Computed values

- SrPd4Si4, (100) film, about 8 Å thick (on the ordered crystal's own axes), with Ni for the outermost Pd: HSE density of states within about 0.2 eV of the Fermi energy 0.171 states/eV per atom
- Cs2IrCl4Br2(101) slab (I4/mmm, No. 139), 11.9-Å-thick slab: GGA-PBEsol density of states within about 0.2 eV of the Fermi energy 0.833 states/eV per atom, spin polarisation near the Fermi level -74.87 %, largest local spin magnetic moment μ_spin 0.536 Bohr magnetons